Computed values

Q: What does r2SCAN give for Nb2MoO8 in P1 (+2.4% biaxial strain in the (001) plane)?
A: The longest center-to-vertex distance in the O coordination polyhedron is 2.139 angstrom and the strain perpendicular to the (001) plane is -1.640 %.

Task: estimate the HSE06+D3(BJ) result for GaInSTe in P-3m1.
Answer: V/N 26.7 Å³ per atom